KScIn$_2$Cl$_6$ (space group R$\bar{3}$)
functional: r2SCAN+rVV10
E_above_hull: 16 meV atom⁻¹
cohesive energy (E$_{coh}$): 3.70 eV per atom
mass density: 3.00 g/cc

hexagonal VWPt6 (space group P-6m2)
functional: r2SCAN
DOS at the Fermi level (SOC included): 0.56 per eV per atom
cohesive energy including spin-orbit coupling: 5.75 eV per atom

Mg$_6$Pt$_5$Zn (space group P2/m)
functional: r2SCAN
modulus of rigidity (G): 50.4 GPa
elastic modulus (E): 132 GPa
Poisson ratio (ν): 0.31
mass density: 10.4 g/cc
bulk modulus under hydrostatic loading: 115 GPa
A^U: 1.6

Ca$_3$CdSe$_4$ (space group P4/mmm)
functional: r2SCAN+rVV10
V$_{zz}$ at the Cd nucleus: -2.05 ×10²¹ V/m²
EFG asymmetry parameter η at the Cd site: 0.00

Y4RhTe2Se (space group P2/m)
functional: r2SCAN+rVV10
average interband dielectric loss factor ε″ over the 800–2500 nm band: 14

Ba2NiPd (space group R3m)
functional: r2SCAN+rVV10
Ba 5d contribution to N(E$_F$) in states per eV per Ba atom: 0.41
Ni 3d contribution to N(E$_F$) in states per eV per Ni atom: 0.72
Pd 4d contribution to N(E$_F$) in states per eV per Pd atom: 0.26

VCo$_2$Zn (space group P4/mmm)
functional: r2SCAN
3d-projected electron count per V site in the occupied bands: 4.0
centre of gravity of the occupied V 3d states with respect to the Fermi energy: -2.49 eV
3d-projected electron count per Co site in the occupied bands: 7.9
centre of gravity of the occupied Co 3d states with respect to the Fermi energy: -2.35 eV
3d-projected electron count per Zn site in the occupied bands: 10
centre of gravity of the occupied Zn 3d states with respect to the Fermi energy: -7.28 eV

FePtCu$_2$ (space group I4/mmm)
functional: r2SCAN
average volume per atom: 13 Å³ per atom

KNaI2 (space group R-3m)
functional: r2SCAN+rVV10
electron DOS mass m$_{de}$: 0.31 m_e
electron effective density of states (Nc) at 300 K: 4.3e+18 cm^-3
spacing of the two lowest CBs: 1.25 eV
hole effective mass m$_p$*: 2.3 m_e
valence-band density-of-states effective mass: 4.2 m_e
valence band effective density of states N$_v$ at 300 K: 2.2e+20 cm^-3

BaMg5Al2 (space group Immm)
functional: r2SCAN
electronic density of states at the Fermi level N(E$_F$): 0.39 per eV per atom

SrCa$_2$Cu$_2$ (space group P4/mbm)
functional: r2SCAN
Re(ε) at 633 nm: -9.3
imaginary part of the relative permittivity at 633 nm: 9.7

Cs2RbRuCl6 (space group Fm-3m)
functional: r2SCAN+rVV10
site-projected magnetic moment of Ru: 0.74 μ_B

KFe(NO3)(PO4) (space group P-1)
functional: r2SCAN+U
electron DOS mass m$_{de}$: 30 m_e
electron effective density of states (Nc) at 300 K: 4.1e+21 cm^-3
energy distance to the next-lowest conduction band with the same spin orientation: 0.00 eV
hole effective mass m$_p$*: 5.9 m_e
valence-band density-of-states effective mass: 7.7 m_e
valence band effective density of states N$_v$ at 300 K: 5.4e+20 cm^-3

Zr$_3$CS$_3$ (space group P2$_1$/m)
functional: r2SCAN
average volume of zirconium atoms by Bader partitioning: 12.6 Å³
average volume of carbon atoms by Bader partitioning: 15.7 Å³
average volume of sulfur atoms by Bader partitioning: 24.9 Å³

MgRh$_2$Pt$_8$ (space group C2/m)
functional: r2SCAN
electronic density of states at the Fermi level N(E$_F$): 1.24 per eV per atom

Ag$_7$Au$_3$In$_2$ (space group Cmmm)
functional: r2SCAN
average interband dielectric loss factor ε″ over the 800–2500 nm band: 39